First-principles data

crystal, space group, theory, remark, magnetic moment [μB/atom]
Al2B2GeO12Zr2, C2, r2SCAN meta-GGA, -, 0.00
CaNd3Te4, Pm-3m, r2SCAN meta-GGA, 4f moments left out, 0.00
CsSbTeSe3, P-1, r2SCAN+rVV10, -, 0.00
BF7S, R3m, r2SCAN+rVV10, -, 0.00